{"formula": "an adlayer of cod on Rh(111)", "case": "1.01 nm² cell, cod: 1,5-cyclooctadiene", "xc": "r2SCAN+rVV10//rev-vdW-DF2", "remark": "not checked against measurements; a forced packing, past saturation; the slab's lower magnetic state isn't used", "ΔE_ads per adsorbate (mean, 4.0 nm^-2, negative = exothermic) [eV]": -1.38}
{"formula": "NH3 adlayer on the Ru(10-11) surface", "case": "0.93 nm² cell", "xc": "optB88-vdW//rev-vdW-DF2", "remark": "at best metastable in rev-vdW-DF2", "ΔE_ads per adsorbate (mean, 7.6 nm^-2, negative = exothermic) [eV]": -0.66}
{"formula": "an adlayer of C6H6 on Si/Ti-terminated C54-TiSi2(131) (axes a < b < c)", "case": "1.11 nm² cell", "xc": "RPBE//rev-vdW-DF2", "remark": "not checked against measurements; a forced packing, past saturation", "ΔE_ads per adsorbate (mean, 3.6 nm^-2, negative = exothermic) [eV]": 0.57}
{"formula": "an adlayer of PF3 on Mo(110)", "case": "1.12 nm² cell", "xc": "optB88-vdW//rev-vdW-DF2", "ΔE_ads per adsorbate (mean, 0.9 nm^-2, negative = exothermic) [eV]": -1.53, "ΔE_ads per adsorbate (mean, 1.8 nm^-2, negative = exothermic) [eV]": -1.56, "ΔE_ads per adsorbate (mean, 2.7 nm^-2, negative = exothermic) [eV]": -1.56, "ΔE_ads per adsorbate (mean, 3.6 nm^-2, negative = exothermic) [eV]": -1.57, "ΔE_ads per adsorbate (mean, 4.5 nm^-2, negative = exothermic) [eV]": -1.57, "ΔE_ads per adsorbate (mean, 5.3 nm^-2, negative = exothermic) [eV]": -1.47}
{"formula": "overlayer of CH3 on Si-terminated NbSi2(10-12)", "case": "1.53 nm² cell", "xc": "RPBE//rev-vdW-DF2", "remark": "not checked against measurements; the surface itself rearranges", "ΔE_ads per adsorbate (mean, 6.5 nm^-2, negative = exothermic) [eV]": -1.87, "ΔE_ads per adsorbate (mean, 7.8 nm^-2, negative = exothermic) [eV]": -1.69, "ΔE_ads per adsorbate (mean, 9.1 nm^-2, negative = exothermic) [eV]": -1.52}
{"formula": "1,3-cyclohexadiene on Ir(111)", "case": "1.61 nm² cell, chd: 1,3-cyclohexadiene", "xc": "rev-vdW-DF2", "remark": "not checked against measurements; at best metastable in rev-vdW-DF2; a forced packing, past saturation", "ΔE_ads per adsorbate (mean, 4.3 nm^-2, negative = exothermic) [eV]": -0.90, "ΔE_ads per adsorbate (mean, 5.6 nm^-2, negative = exothermic) [eV]": 0.31}
{"formula": "an adlayer of chd on Ru/Si-terminated CsCl-type RuSi(110)", "case": "0.97 nm² cell, chd: 1,3-cyclohexadiene", "xc": "r2SCAN+rVV10//rev-vdW-DF2", "remark": "not checked against measurements; a forced packing, past saturation", "ΔE_ads per adsorbate (mean, 4.1 nm^-2, negative = exothermic) [eV]": -0.42}
{"formula": "(111) facet of NiSi, Ni/Si-terminated, with adsorbed NH3", "case": "1.16 nm² cell", "xc": "rev-vdW-DF2", "remark": "not checked against measurements; at best metastable in rev-vdW-DF2", "ΔE_ads per adsorbate (mean, 3.5 nm^-2, negative = exothermic) [eV]": -0.76, "ΔE_ads per adsorbate (mean, 4.3 nm^-2, negative = exothermic) [eV]": -0.61, "ΔE_ads per adsorbate (mean, 5.2 nm^-2, negative = exothermic) [eV]": -0.47}
{"formula": "NH3 adlayer/MoSi2(10-11) (hexagonal phase, Si-terminated)", "case": "1.07 nm² cell", "xc": "r2SCAN+rVV10//rev-vdW-DF2", "remark": "not checked against measurements; at best metastable in rev-vdW-DF2", "ΔE_ads per adsorbate (mean, 3.7 nm^-2, negative = exothermic) [eV]": -0.60}
{"formula": "(110) facet of NiAl, Al/Ni-terminated, with adsorbed N(CH3)3", "case": "0.94 nm² cell", "xc": "r2SCAN+rVV10//rev-vdW-DF2", "remark": "not checked against measurements", "ΔE_ads per adsorbate (mean, 1.1 nm^-2, negative = exothermic) [eV]": -1.11, "ΔE_ads per adsorbate (mean, 2.1 nm^-2, negative = exothermic) [eV]": -0.98}
{"formula": "an adlayer of NO on Si-terminated HfSi(210) (axes b < c < a)", "case": "1.07 nm² cell", "xc": "RPBE//rev-vdW-DF2", "remark": "not checked against measurements; the surface itself rearranges", "ΔE_ads per adsorbate (mean, 11.2 nm^-2, negative = exothermic) [eV]": -1.30}